Simulation summary

We ran HSE06 on r2SCAN geometries on a Zn atom (bonded to 4 O; to 5 O without the defect; 3.81 Å from the defect) at an O vacancy (charge 0; the missing O was bonded to 2 In and 1 Ga; nearest metals In at 1.5 Å, In at 2.0 Å, Ga at 2.9 Å, Ga at 3.2 Å and In at 3.2 Å) in amorphous InGaZnO4 of low density (5.53 g/cm³) (remark: such values missed their lab check; a learned potential made the glass) and found that its QCC C_Q for Zn-67 is -22.8 MHz.

We ran r2SCAN+rVV10 on the band of the torsion of OH bonded to Si (one mode per cell) at the reacting site after the step O-H* + HfBr4 → O-HfBr3* + HBr on (101)-oriented alpha-cristobalite SiO2 with 4.9 Q3 Si-OH surface sites per nm² (1.6 nm² cell) (remark: not checked against measurements; the product may have lower forms) and found that its infrared intensity I⊥ (per cell, field perpendicular to the surface plane) is 0.7 km/mol.

When atomic H adsorbed on Ir(111) precovered with 3.9 CH3C per nm² (1.03 nm² cell) is calculated with rev-vdW-DF2, the minimum bond length from adsorbed-species hydrogen to surface iridium is 1.60 angstrom.

When an inhibitor layer of benzaldehyde (bound by benzaldehyde → C7H5O* + ½ H2) on bare molybdenum(110) (1.54 nm² cell, 0.7 molecules per nm²) is calculated with r2SCAN+rVV10, the mean d(O-Mo) of the bonds to the surface is 1.98 angstrom, the mean d(C-Mo) of the bonds to the surface is 2.38 angstrom, the mean net Bader charge of the largest adsorbed fragment per molecule is -1.94 e and the Δμz of the cell relative to the uninhibited surface, with z along the outward normal and positive meaning positive end outward is 0.25 e Å.

We ran a collision-limit estimate on r2SCAN-D4//PBE0-D3(BJ) on the gas-phase reaction Fe(thd)2 → Fe(thd) + thd (thd: 2,2,6,6-tetramethyl-3,5-heptanedionato) (remark: not checked against measurements; a ground state's spin is unsure) and found that its maximum possible log10 k∞ at 200 °C, k∞ in s⁻¹ is -31.7, its maximum possible log10 k∞ at 300 °C, k∞ in s⁻¹ is -22.3 and its maximum possible log10 k∞ at 400 °C, k∞ in s⁻¹ is -15.7.

We ran r2SCAN ΔSCF on r2SCAN+rVV10 geometries on a surface N atom (bonded to 2 Si, and to Al of the adsorbate; 1.5 Å below the adsorbate-free surface's top heavy atom) beside the adsorbed product of the step N-H* + AlMe2Cl → N-AlMeCl* + CH4 on β-Si3N4(0001) with 6.0 NH2 and 6.0 NH per nm² (coverage 0.67 per nm²) (remark: its lab check passed, but had no case like this; the product may have lower forms) and found that its nitrogen 1s ionisation energy referred to the adsorbate-free surface's vacuum level after calibration against a single measured line is 399.96 eV, its ΔEB(N 1s) relative to the substrate line is -0.46 eV, its initial-state N 1s chemical shift referenced to the substrate signal is -0.53 eV and its final-state contribution to the N 1s core-level shift relative to the substrate peak is 0.07 eV.

When a-InGaZnO (In:Ga:Zn = 3:2:1) with one O atom replaced by Cl (at an O site originally bonded to Ga at 1.86 Å, Ga at 1.95 Å, In at 2.15 Å) is calculated with r²SCAN (remark: a learned potential made the glass; not checked against measurements; one site in one model; includes a lasting rearrangement of the glass), the ΔE_rxn of O vacancy filling (½Cl2 reference, charge 0 → +1, EF = EC, negative when favored) is -3.33 eV and the ΔE_rxn of O vacancy filling (½Cl2 reference, charge +2 → +1, EF = EC, negative when favored) is -2.46 eV.

When vacancy-compensated Ca-doped zinc-blende Al0.67Sc0.33N (18.8% of cation sites substituted, 6.25% of N sites vacant) (stress-free, one quasi-random Al23Sc16Ca9N45 cell) is calculated with r2SCAN+rVV10, the volume/cation is 25.60 Å³.

When a Ga atom (neighbours O at 1.80, 1.82 and 1.84 Å; nearest metal Zn at 2.77 Å; 1.89 Å from the defect) with the most spin in its sphere at an O vacancy (charge +1; the missing O was bonded to 2 Ga and 2 Zn; nearest metals Ga at 1.9 Å, Zn at 1.9 Å, Zn at 2.5 Å, Zn at 3.0 Å and Ga at 3.1 Å) in amorphous GaZnO_x (Ga/Zn = 1/1) is calculated with LAK on r2SCAN geometries (remark: not checked against measurements; a learned potential made the glass; the isotropic part lacks core polarization; this form is never the stable one in HSE06), the A_iso(⁶⁹Ga) is 945 MHz, the principal ⁶⁹Ga hyperfine coupling constant of smallest magnitude is 894 MHz, the principal value of A(⁶⁹Ga) with the second-largest magnitude is 896 MHz and the ⁶⁹Ga HFC tensor principal value of greatest magnitude is 1046 MHz.

When the reactant complex of the gas-phase protolysis TiBr4 + (CH3)2NNH2 → Ti(CH3N(CH3)NH)Br3 + HBr (singlet) is calculated with r2SCAN-D4//ωB97X-D3(BJ) (remark: not checked against measurements), the H_rel (298 K, separated reactants as zero) is -56.2 kJ mol⁻¹.

We ran B2GP-PLYP-D3(BJ)//ωB97X-D3(BJ) on the gas-phase ion-pair dissociation e⁻ + SiHClBrI → SiHBrI⁺ + Cl⁻ + e⁻ (remark: not checked against measurements) and found that its thermochemical threshold Eth(0 K) is 8.40 eV.

When the reaction Ni(CO)4(g) + SiH3CH3(g) → NiSi(s) + 4 CO(g) + H2(g) + CH4(g) is calculated with CCSD(T) with measured sublimation enthalpies and rev-vdW-DF2's formation energy of the solid, the enthalpy change of the reaction at 298 K is 0.36 eV.

When a surface O atom (bonded to 4 Hf; 3.0 Å below the surface's top heavy atom; one of 6 alike) of hydroxylated monoclinic HfO2(-111), with 2.3 terminal OH, 2.3 bridging OH and 2.3 H2O per nm² is calculated with r2SCAN on r2SCAN+rVV10 geometries, the Bader effective charge of oxygen in the ground state is -1.35 e and the Bader charge on core-ionised O, counting the hole's positive charge is -0.82 e.

When the reaction Si-H* + SiH3Cl → Si-Cl* + SiH4 on H-passivated Si(100)-2×1 with each dimer atom bonded to one H (1.18 nm² cell) is calculated with HSE06-D3(BJ)//r2SCAN+rVV10 (remark: not checked against measurements), the reaction energy from the separated reactants to the adsorbed products is -0.31 eV, the overall energy change of reaction from isolated reactants to isolated products is -0.10 eV and the energy of desorption of the volatile product is 0.21 eV.

We ran RPBE//rev-vdW-DF2 on CHC* → C2* + H* on Co/Si-terminated CoSi(100) and found that its ETS − EIS, with the adsorbed reactant as initial state is 1.08 eV.

We ran ωB97M-V without VV10//ωB97X-D3(BJ) on gaseous SiBr2 (name: dibromosilylene) and found that its permanent electric dipole moment is 1.04 D and its isotropic static electronic polarizability is 11.1 Å³.